Computed values

Formula  Symmetry  Functional  Remark  E_mix (ref. Cs₂KCrF₆ and Rb₂KCrF₆, both Fm3̄m) [meV per atom]
CsRbKCrF6  F-43m  DFT (PBEsol)  doubtful: the cell and its end members may not have kept one structure  1.353